| crystal | space group | system | functional | remark | result |
|---|---|---|---|---|---|
| ordered W$_{0.5}$Mo$_{0.5}$TaS$_{4}$ | P3m1 | -0.5% biaxial strain in the (0001) plane | PBE+D3(BJ) | doubtful | density of states within about 0.4 eV of the Fermi level 0.315 states/eV per atom |
| BiGa3Al2N6 | P3m1 | - | PET-MAD-S 1.6 (machine-learned potential) | - | formation energy -0.65 eV per atom |
| ordered Si$_{0.25}$Ge$_{0.75}$ | Cm | - | DFT-r2SCAN | doubtful: it includes the strain energy of another functional's geometry | formation energy 0.01 eV per atom |
| Be2Cd3S4Te | I-4m2 | - | DFT-PBEsol | - | bulk modulus 67 GPa |